Calculated properties

With DFT-PBEsol, we obtain for ScLuAl2O6 (I-42m) an E_form of -3.27 eV/atom.